ordered Sn0.75Ge0.25S0.25Se1.75 (space group Cm), tellurium-for-selenium substitution (site 6 of 7), 1 in 21 | LDA (remark: doubtful: it includes the strain energy of another functional's geometry) | ΔE_sub 0.53 eV
Ca2PtAu (space group Amm2), Na substituting for Ca (next to 4 Au and 3 Pt), 1 in 12 | PBEsol | ΔE_sub 1.38 eV
chalcopyrite zinc tin phosphide, chromium-for-tin substitution, 1 in 8 | r2SCAN | ΔE_sub 0.74 eV
Mn3Fe6Pt2Pd (space group Pmm2), gold-for-platinum substitution (next to 6 Fe, 6 Mn, 1 Pd and 1 Pt), 1 in 4 | r2SCAN (remark: doubtful: the cells may differ in a second way, such as a distortion that only some of them made, so their differences needn't come from the stated change) | ΔE_sub 0.78 eV
ordered LaNiGe0.5Si0.5 (space group P4mm), arsenic-for-silicon substitution, 1 in 4 | r2SCAN+rVV10+SOC | ΔE_sub -0.85 eV
Hf2B3 (space group Cmcm), gallium-for-boron substitution (site 3 of 3), 1 in 30 | r2SCAN+SOC (remark: doubtful: it includes the strain energy of another functional's geometry) | ΔE_sub 1.93 eV
Zr3WN6 (space group Cmc21), niobium-for-tungsten substitution, 1 in 4 | PBEsol | ΔE_sub 0.47 eV
Ca3SiO (space group Imma), sulfur-for-silicon substitution, 1 in 6 | PET-MAD-S 1.6 (machine-learned potential) | ΔE_sub -1.36 eV
Ba2CaRuO6 (space group Fm-3m), cadmium-for-calcium substitution, 1 in 4 | r2SCAN (remark: not the ground state) | ΔE_sub 4.39 eV
BaSbAs (space group P21/m), strontium-for-barium substitution, 1 in 8 | r2SCAN+SOC (remark: doubtful: it includes the strain energy of another functional's geometry) | ΔE_sub 0.29 eV
Sc8Se3S4 (space group C2/m), P substituting for S (site 3 of 3), 1 in 8 | LDA (remark: doubtful: it includes the strain energy of another functional's geometry) | ΔE_sub 0.86 eV
pyrite-type GeN2, arsenic-for-nitrogen substitution, 1 in 16 | r2SCAN | ΔE_sub 4.48 eV
A15 Nb3Ir, rhenium-for-niobium substitution, 1 in 24 | rev-vdW-DF2 (remark: doubtful: it includes the strain energy of another functional's geometry) | ΔE_sub 0.50 eV
Ti2Rh4Ni2B (space group I4/mmm), hafnium-for-titanium substitution, 1 in 8 | r2SCAN+rVV10+SOC | ΔE_sub -0.66 eV
ordered In0.375Ga0.25Al0.375As (space group Cm), cadmium-for-gallium substitution (site 1 of 2), 1 in 6 | MACE-MPA-0+D3(BJ) (machine-learned potential) | ΔE_sub 0.73 eV
ordered W0.75Mo0.25S1.5Se0.5 (space group Imm2), chlorine-for-selenium substitution, 1 in 4 | LDA (remark: doubtful: it includes the strain energy of another functional's geometry) | ΔE_sub 0.50 eV
Y3Cu7Zn2 (space group C2/m), tantalum-for-yttrium substitution (16-fold site), 1 in 9 | r2SCAN+SOC (remark: doubtful: it includes the strain energy of another functional's geometry) | ΔE_sub 1.75 eV
Na2Pd3O4 (space group Immm), gallium-for-palladium substitution (site 2 of 2), 1 in 12 | r2SCAN | ΔE_sub -1.53 eV
ordered Ga0.75Al0.25P0.5Sb0.5 (space group C2), selenium-for-phosphorus substitution, 1 in 8 | r2SCAN+D3(BJ)+SOC (remark: doubtful: it includes the strain energy of another functional's geometry) | ΔE_sub 0.70 eV
rhombohedral potassium niobium oxide, scandium-for-niobium substitution, 1 in 7 | WC (remark: doubtful: it includes the strain energy of another functional's geometry) | ΔE_sub 2.76 eV
Sc4P3Te (space group P63/mmc), nitrogen-for-phosphorus substitution (site 1 of 2), 1 in 18 | MS1 (remark: doubtful: it includes the strain energy of another functional's geometry) | ΔE_sub 0.91 eV
YRuSn3 (space group I4mm), tantalum-for-yttrium substitution, 1 in 5 | PET-MAD-S 1.6 (machine-learned potential) | ΔE_sub 4.56 eV
CaNb6Sn6 (space group P6/mmm), cadmium-for-tin substitution (site 1 of 3), 1 in 12 | TM (remark: doubtful: it includes the strain energy of another functional's geometry) | ΔE_sub 1.84 eV
AuBiOS (space group Cmme), tin-for-bismuth substitution, 1 in 8 | vdW-DF3-opt1 (remark: doubtful: it includes the strain energy of another functional's geometry) | ΔE_sub 0.19 eV
rocksalt scandium monoselenide (space group Fm-3m), nitrogen-for-selenium substitution, 1 in 16 | r2SCAN (remark: doubtful) | ΔE_sub -0.06 eV
InGa5AsSb5 (space group P3m1), Se substituting for Sb (site 1 of 5), 1 in 20 | HSE06 (remark: doubtful: it includes the strain energy of another functional's geometry) | ΔE_sub 0.01 eV
TbRh3B2 (space group P6/mmm), chlorine-for-boron substitution, 1 in 12 | PBEsol | ΔE_sub 2.23 eV
YCuTe2 (space group P2/m), P substituting for Te (next to 2 Cu), 1 in 16 | r2SCAN+SOC (remark: doubtful: it includes the strain energy of another functional's geometry) | ΔE_sub 0.56 eV
Cd5HgTe6 (space group P1), Bi substituting for Cd (site 4 of 5), 1 in 10 | MACE-MPA-0 (machine-learned potential) | ΔE_sub 1.55 eV
Ta3MoS6Se2 (space group Imm2), niobium-for-tantalum substitution (next to 4 S and 2 Se), 1 in 6 | HSE06+D3(BJ) (remark: doubtful: the cells may differ in a second way, such as a distortion that only some of them made, so their differences needn't come from the stated change) | ΔE_sub -0.10 eV
In3AlAs2Sb2 (space group Amm2), Hg substituting for In (site 2 of 2), 1 in 12 | MS0 (remark: doubtful: it includes the strain energy of another functional's geometry) | ΔE_sub 0.76 eV
Mg3Pb3P2TeO14 (space group P321), nitrogen-for-oxygen substitution (site 3 of 3), 1 in 28 | r2SCAN+rVV10 | ΔE_sub 5.06 eV